Calculated properties

Compound	Space group	Case	Theory	Remark	Result
hydrogen interstitial near the interface between monoclinic ZrO$_{2}$(001) and amorphous SiO$_{2}$	-	6.3 Å into the amorphous SiO2 from interface 1, bonded to 1 O at charge +1, bonded to 1 Si at charge -1	HSE06	one site in one model; this method missed its lab check	isotropic H-1 hyperfine coupling constant of the atom with the largest spin density, charge state 0 1458.7 MHz
the reactant complex of the gas-phase protolysis Ir(EtCp)(chd) + HCl → Ir(chd)Cl + EtCpH	-	singlet; EtCpH: 1-ethylcyclopentadiene, chd: 1,3-cyclohexadiene	PW6B95-D3(BJ)//ωB97X-D3(BJ)	not checked against measurements	298 K enthalpy referenced to the isolated reactants -25.1 kJ mol⁻¹
*CH$_{3}$N(CH$_{2}$)CH$_{2}$ → *CH$_{3}$N(CH)CH$_{2}$ + *H over Ni(111)	-	-	rev-vdW-DF2	this method missed its lab check	activation energy (E$_{a}$) relative to the adsorbed reactant state 0.53 eV
amorphous indium gallium zinc oxide with an atomic ratio of In:Ga:Zn = 5:1:3	-	H atom (neighbours In at 1.89 Å (which has 4 O), In at 2.06 Å (5 O); nearest O at 2.80 and 2.85 Å) at an O vacancy holding one H (charge +1; as H on metal; the missing O was bonded to 2 In and 1 Zn; nearest metals In at 2.1 Å, In at 2.1 Å, Zn at 2.2 Å, In at 3.2 Å and Zn at 3.2 Å)	r²SCAN	such values missed their lab check, which had only other elements; a learned potential made the glass	quadrupolar coupling C_Q(²H) 0.048 MHz; electric field gradient asymmetry parameter 0.26
amorphous indium gallium zinc oxide with an atomic ratio of In:Ga:Zn = 2:1:2	-	In atom (neighbours O at 2.00, 2.06, 2.08 and 2.12 Å; nearest metal Ga at 3.15 Å; 2.1 Å from the defect) at an O vacancy (charge +2; the missing O was bonded to 3 In and 1 Zn; nearest metals In at 2.1 Å, Zn at 2.1 Å, In at 2.3 Å, In at 2.7 Å and In at 3.3 Å)	HSE06 ΔSCF on r2SCAN geometries	not checked against measurements; a learned potential made the glass; without the cell's charged background, about 0.2 eV higher per unit of positive charge	indium 3d core-level binding energy minus its mean value in the film without defects 0.65 eV
amorphous Al$_{2}$O$_{3}$ with 7.2 OH/nm²	-	reaction Mo(PhEt)2 → Mo(PhEt)* + PhEt (Mo(PhEt)2 = bis(ethylbenzene)molybdenum), 2.22 nm² cell	rev-vdW-DF2//r2SCAN+rVV10	not checked against measurements; one patch of a glass that a learned potential made; other bonds change too; the slab has a lower form	ΔE, separated reactants → adsorbed products 0.92 eV; reaction energy to the fully separated products, referenced to the separated reactants 1.48 eV; desorption energy of the gaseous by-product 0.56 eV
low-density non-crystalline InGaZnO$_{4}$ (mass density 5.53 g/cm³)	-	O atom (bonded to 1 Ga and 2 Zn at 1.83 to 1.88 Å), defect-free, quenched sample 4	r²SCAN	such values missed their lab check; a learned potential made the glass	NQCC C_Q for ¹⁷O 3.78 MHz; electric field gradient asymmetry parameter 0.37
gas-phase dissociative ionization e⁻ + Si(nPr)(OMe)3 → Si(nPr)(OMe)2 + OCH3⁺ (rearranged) + 2 e⁻	-	-	ωB97M-V//ωB97X-D3(BJ)	not checked against measurements	0 K thermochemical limit for the reaction 12.44 eV
initially clean InP(110) after adsorption of 8.2 F atoms per nm²	-	removal of one surface atom as PF3(g), 1.47 nm² cell	RPBE//r2SCAN+rVV10	not checked against measurements; a rebuilt layer, which a real surface needn't reach; an upper bound	E$_{rem}$, lowest value among the sites found, any ligands sourced from the surface 0.16 eV
GaAs	F-43m	Be_Ga at the As core of the 90° Shockley partial dislocation, Burgers vector 1/6⟨112⟩, line along ⟨110⟩, glide plane (111), core structure: glide set, with the double-period reconstruction, one defect per 16.0 Å of line	HSE06 on r2SCAN geometries	the same calculation in r2SCAN missed its lab check in Si; includes the potential of a charged line, which depends on the cell	defect–dislocation binding energy for q = -1, positive for attraction 0.41 eV
bare m-HfO$_{2}$(-111) surface	-	C atom (in C9H17HfN2; bonded to H, 2 C and Hf; one of 5 alike) of the adsorbed product of the step HfCp(NMe2)3 → Hf(C5H5)(NMe2)2* + NMe2*, coverage 0.76 per nm²	r2SCAN ΔSCF on r2SCAN+rVV10 geometries	its lab check passed, but had no case like this; the product may have lower forms	BE(C 1s) relative to E$_{vac}$ of the surface prior to adsorption (single-line experimental calibration) 289.97 eV
the aqueous cleavage of the Si-H bond of Si(GeH3)(OH)2-H (a cluster model of SiGe) by HF	-	3 further explicit waters, etchant at 1 mol/L, associative path	r2SCAN-D4/SMD//B3LYP-D4	this method missed its lab check; the change with temperature is unreliable	base-10 logarithm of the per-bond Eyring rate in s⁻¹ at 80 °C and an etchant concentration of 1 mol L⁻¹ 4.5
gaseous TaHF	-	name: fluorohydridotantalum	ωB97X-D3(BJ)	a ground state's spin is unsure	zero-point energy 0.175 eV
Pca2₁ Hf$_{0.5}$Zr$_{0.5}$O$_{2}$	-	(001) film at -3% biaxial strain, one quasi-random Hf16Zr16O64 cell, single domain, axis 1 the long one and 3 along the polarization as counted from fluorite	LDA	not checked against measurements	piezoelectric coefficient e$_{31}$ -0.53 C/m²; piezoelectric coefficient e$_{32}$ -1.76 C/m²; piezoelectric coefficient e$_{15}$ 0.06 C/m²; piezoelectric coefficient e$_{24}$ 0.94 C/m²
2,2,6,6-tetramethyl-3,5-heptanedione (enol) adsorbed on Si(100)-(2×1), with one H on each dimer atom	-	coverage 0.42 per nm², intact	HSE06-D3//r2SCAN+rVV10	not checked against measurements; at best metastable, as a reacted form is lower in r2SCAN+rVV10	adsorption energy (negative if bound) -0.61 eV
quartz (SiO$_{2}$)	P3$_{2}$21	scandium on the silicon site, net spin 2 μB at charge +1 and 1 μB at charge 0, in a metastable form at charge +1	HSE06	the same atoms are lower as another defect; the carrier changes its orbital on the way; from an extrapolated curve; such barriers missed their lab check, and real ones can be far lower	classical thermal barrier for hole capture from the 1D configuration-coordinate model, starting charge state 0 0.12 eV; ΔE$_{b}$ for h⁺ capture (Marcus), initial charge state 0 0.12 eV
the reaction HI* + O* → OH* + I* on Si-terminated Mo3Si(110)	-	-	rev-vdW-DF2	not checked against measurements	reaction energy for separately adsorbed reactants and products -1.02 eV
amorphous indium gallium zinc oxide with an atomic ratio of In:Ga:Zn = 5:1:6	-	O atom (bonded to 2 In and 2 Zn; 3.88 Å from the defect) at an O vacancy (charge +2; the missing O was bonded to 1 In and 3 Zn; nearest metals Zn at 2.0 Å, In at 2.3 Å, Zn at 2.4 Å, Zn at 2.5 Å and In at 3.6 Å)	r²SCAN	not checked against measurements; a learned potential made the glass; without the cell's charged background, about 0.2 eV higher per unit of positive charge; with the core hole its sign may differ	O 1s BE shift (initial state only) vs. mean O BE of the defect-free film -0.06 eV; O 1s binding energy shift in the initial-state approximation, relative to the same atom without the defect 0.22 eV
gaseous Co(CF3)(CO)4	-	-	ωB97M-V//PBE0-D3(BJ)	-	ground-state spin multiplicity (2S+1) 1
bare RuAl(110)	-	Cl atom (bonded to Mo, and to Ru of the surface) of intact adsorbed MoOCl4, coverage 1.00 per nm²	r2SCAN on r2SCAN+rVV10 geometries	at best metastable, as a reacted form is lower	ground-state QTAIM charge of Cl -0.52 e; Bader charge on Cl in the core-hole state, including the charge of the hole -0.04 e; Bader electron gain ΔN of the adsorbate in response to core ionization (overestimates the transferred charge) 0.71
Si–Si bond scission by OH⁻ in water for the silicon model cluster SiHF$_{2}$–SiH$_{3}$	-	3 further explicit waters, etchant at 1 mol/L, associative path	LC-ωPBE-D3(BJ)/SMD//B3LYP-D4	this method missed its lab check; no saddle was found, so a constrained structure stands in for it	ΔG‡(TS1) vs. separated reactants (Si–O formation + H transfer, 25 °C) 37.0 kJ mol⁻¹
NH$_{2}$- and NH-covered beta-phase Si$_{3}$N$_{4}$(0001) (6.0 and 6.0 per nm², respectively)	-	O atom (in C5MoO5; bonded to C; 5.4 Å above the adsorbate-free surface's top heavy atom) of the adsorbed product of the step Mo(CO)6 → Mo(CO)5* + CO, coverage 0.67 per nm²	PBEsol ΔSCF on r2SCAN+rVV10 geometries	not checked against measurements; the product may have lower forms	core-level O 1s binding-energy shift (relative to O bonded to C in gaseous hexacarbonylmolybdenum) -3.12 eV
Mo self-adatom on Mo(110) with 25 at.% Bi in the outermost layer	-	-	r2SCAN+rVV10	the adatom is metastable, as it's lower once it enters or rearranges the surface; the adatom is partly embedded, or the surface buckles under it; the added element's arrangement is assumed	shortest distance to an Mo atom at the most stable adsorption site 2.44 Å; adsorption height at the most stable site, measured from the clean surface's topmost atom 0.84 Å; Bader charge at the most stable site -0.06 e; Hirshfeld spin moment (absolute value) of the adsorbed atom at its global-minimum adsorption site 0.00 Bohr magnetons
tetragonal (P42/nmc) Hf$_{0.5}$Zr$_{0.5}$O$_{2}$:Bi with Bi at a cation-site fraction of 18.8% and compensating V_O at an O-site fraction of 4.69%	-	stress-free, one quasi-random Hf13Zr13Bi6O61 cell	r2SCAN+rVV10	this method missed its lab check; the tetragonal cell is distorted, and is tetragonal only on average	total energy difference with respect to the polar Pca2_1 polymorph -23.0 meV per formula unit
free-standing HfO$_{2}$ slab (parent phase: monoclinic P21/c, orientation: (-111), cation layers: 6)	-	bare, doped with 1 Ba for Hf and 1 O vacancy per 44 Å² cell, dopants in the outermost cation layer	one-shot HSE06 on r2SCAN+rVV10 orbitals and geometries	not checked against measurements; the k-mesh can miss a band edge	ionisation energy at the face closer to the dopants 5.69 eV; ionization potential on the side away from the dopants 7.60 eV; electron affinity E$_{ea}$ of the film face nearer the dopant atoms 0.66 eV; E$_{vac}$ − E$_{CBM}$ at the far surface 2.57 eV; calculated VBM–CBM gap (counting any surface states) 5.03 eV
amorphous indium gallium zinc oxide with an atomic ratio of In:Ga:Zn = 1:3:2	-	H atom (neighbours Ga at 1.53 Å (which has 3 O); nearest O at 2.53 and 2.70 Å) at an O vacancy holding one H (charge -1; as H on metal; the missing O was bonded to 3 Ga; nearest metals Ga at 1.6 Å, Ga at 1.8 Å, Ga at 2.1 Å, Ga at 3.4 Å and Ga at 3.6 Å)	LAK on r2SCAN geometries	such values missed their lab check, which had only other elements; a learned potential made the glass; metals trap two of the electrons, and in HSE06 such forms are almost never as stable as charge +1	quadrupolar coupling C_Q(²H) 0.088 MHz; electric field gradient asymmetry parameter 0.03
HfO$_{2}$/nitrided SiO$_{2}$ bilayer on a (001)-oriented silicon substrate	-	Si atom (bonded to 4 Si at 2.35 to 2.40 Å; 1.6 Å into the Si from the Si/SiO2 interface at the channel's upper face) in a stack	HSE06	one small model of the interface	q$_{IAO}$(Si) in the ground state -0.15 e
an isolated pair of neutral Cd and Re atoms	-	lowest electronic state found, head-on collision, by centre-of-mass energy	scalar-relativistic PBE0	not checked against measurements	distance of closest approach at 300 eV 0.975 Å; distance of closest approach at 1000 eV 0.737 Å; distance of closest approach at 3000 eV 0.543 Å
*C$_{2}$H$_{2}$ → *CHC + *H over Ru(0001)	-	-	rev-vdW-DF2	this method missed its lab check	activation energy (E$_{a}$) relative to the adsorbed reactant state 0.68 eV; E$_{TS}$ − E(gas-phase reactant) -2.54 eV
CrB-type CaSi	Cmcm	-	RPBE	not checked against measurements	ρ₀λ product along a (constant mean free path approximation) 27.5 ×10⁻¹⁶ Ω m²; ρλ along the b axis at constant λ 46.2 ×10⁻¹⁶ Ω m²; ρ₀λ product along c (constant mean free path approximation) 19.2 ×10⁻¹⁶ Ω m²; (ρ₀λ)_avg, average over transport directions, constant mean free path 27.2 ×10⁻¹⁶ Ω m²
clean (110) facet of W	-	reaction HfCpCl3 → Hf(C5H5)Cl2* + Cl* (HfCpCl3 = trichloro(cyclopentadienyl)hafnium) at a full inhibitor layer of acetic acid (bound by AcOH → C2H3O2* + ½ H2; 7.4 per nm²), 1.48 nm² cell, gas at 10 Pa	transition-state theory on rev-vdW-DF2//r2SCAN+rVV10	not checked against measurements; the inhibitors move aside, over an unknown barrier; the product can fall back, so it assumes a further step that takes 1 s; with estimated vibrations	log10 of the net turnover frequency in s⁻¹ at 150 °C, neglecting competing reactions -31.0; log10 of the net turnover frequency in s⁻¹ at 250 °C, neglecting competing reactions -28.0; log10 of the net turnover frequency in s⁻¹ at 350 °C, neglecting competing reactions -25.8
gas-phase reaction AlHI2 → AlI2 + H	-	-	r2SCAN+rVV10//PBE0-D3(BJ)	not checked against measurements	enthalpy change for the reaction at 298 K 316.3 kJ mol⁻¹